| Formula | Symmetry | Case | Method | Remark | Result |
|---|---|---|---|---|---|
| amorphous Ga2O3 | - | O atom (neighbours Ga at 1.84 Å (which has 4 O), Ga at 1.88 Å (5 O), Ga at 1.95 Å (6 O)), defect-free quenched configuration #6, spectral broadening 1 eV, measured ZnO peak used as the energy calibration standard | r2SCAN with a full core hole | not checked against measurements; a learned potential made the glass | peak absorption cross section at the oxygen K edge (1st peak out of 2) 0.98 Mb; O K-edge XANES peak height (absolute cross section, 2nd of 2 peaks) 1.01 Mb |
| grain boundary diffusion of Te along the Σ5 (310)[001] symmetric tilt grain boundary in fcc Rh | - | - | DFT-r2SCAN | this method missed its lab check | sum of migration energy along [1-30] and any defect formation energy 1.87 eV |
| rutile GeO2 | P4_2/mnm, #136 | Mg_i defect, charge state +2, free-carrier scattering neglected, defect concentration 1 × 10²⁰ cm⁻³, directionally averaged | r2SCAN + T-matrix and Boltzmann transport | this method missed its lab check on dopants that give free carriers; the defect's scattering is probably a little low | lattice thermal conductivity κ_L at 300 K with the defect modeled as a massless force-constant perturbation 33.7 W/(m·K) |
| the third transition state in the aqueous cleavage of the Si-O bond of SiF3-OTi(OH)3 (a cluster model of a silicate of Ti) by water (helped by H3PO4) | - | 3 further explicit waters, etchant at 1 mol/L, associative path; at this point: Si-O forms | B3LYP-D4/C-PCM | - | Si–O(leaving group) distance 1.713 Å; magnitude of the imaginary vibrational frequency 63 cm⁻¹; Si···O distance for the bond being formed 3.062 Å; angle between the incoming and leaving groups at the reaction center 77 deg |
| low-cristobalite SiO2(101) (single-silanol coverage: 4.9 nm⁻²) | - | band of the O-H stretch of weakly hydrogen-bonded OH bonded to Si (the lower in wavenumber of 2 such; 2 modes per cell) at the reacting site before the step O-H* + Mo(NMe2)4 → O-Mo(NMe2)3* + HNMe2, cell covering 1.6 square nanometres | r2SCAN+rVV10 | such values missed their lab check in r2SCAN+rVV10; rough for a hydrogen-bonded group | anharmonic wavenumber estimated from a Morse potential 3499 cm⁻¹ |
| sapphire (Al2O3) | - | C_O-Hf_Al pair, q = -1 | DFT-r2SCAN | - | average net Bader charge of 2 aluminum atoms at a distance of 2.2 Å from the defect centre 2.46 e; net Bader charge of one oxygen atom located 2.2 Å from the centre of the defect -1.60 e; average net Bader charge of 3 oxygen atoms at a distance of 2.3 Å from the defect centre -1.58 e; net Bader charge of one aluminum atom located 2.6 Å from the centre of the defect 2.46 e; net Bader charge of one oxygen atom located 2.8 Å from the centre of the defect -1.68 e; Bader charge of one O atom 3.1 Å from the defect center (lower value of the 2 types at that distance) -1.68 e |
| an O vacancy near the interface of HfO2/SiO2 on Si(110) | - | 1.9 Å into the amorphous SiO2 from interface 1, the upper (110) face of Si against SiO2, at a site bonded to 2 Si | DFT-r2SCAN | one site in one model; one charge is only metastable; the defect moves or rebonds away from this site; not converged with the cell's size; the same calculation in HSE06 missed its lab check | trap energy E_T − E_V for the +2/0 transition, referenced to the Si valence band -0.39 eV |
| atomic N adsorbed on Ir(211) precovered with 9.1 NH per nm² | - | 1.09 nm² cell | rev-vdW-DF2 | - | d_min(N–Ir), adsorbate N to surface Ir 1.94 Å |
| lone rhenium atom on a free-standing one-layer 1H-MoTe2 membrane with one missing Te atom in the top face | - | - | RPBE on r2SCAN+rVV10 geometries | not checked against measurements; the top is a crossing of two electronic states; from below, a trap on the path costs more to leave; assumes that the spin changes freely | permeation barrier through the sheet from the upper side, relative to the adsorption site where the atom lands 4.35 eV |
| Ca/W co-substituted HfO2 (monoclinic, P21/c) with cation fractions of 6.25% and 6.25%, respectively | - | zero stress, one Hf28Ca2W2O64 special quasirandom structure (SQS) | DFT (LDA) | not checked against measurements | shortest lattice parameter of the pseudocubic cell 5.055 Å; median of the three pseudocubic lattice parameters 5.149 Å; longest pseudocubic lattice constant 5.208 Å |
| Pt2Si | I4/mmm, #139 | freestanding [110]-oriented nanowire, 0.46 nm in diameter,, modeled as a periodic Pt4Si2 cell of 6 atoms | DFT-r2SCAN | partly reconstructed from the ideal cut | mean bond-length relaxation (d_relaxed − d_ideal)/d_ideal from the ideal cut -1.1 %; max. NW cross-sectional width (nucleus to nucleus) 3.6 Å |
| ZrC | Fm-3m, #225 | vacancy-mediated migration of In, substitutional on the C site, paired with V_C | RPBE on r2SCAN geometries | not checked against measurements; activation energies built on it missed their lab check | migration energy for three-dimensional diffusion 3.13 eV; peak energy of the highest impurity–vacancy exchange step, measured from the most strongly bound impurity–vacancy pair 1.89 eV |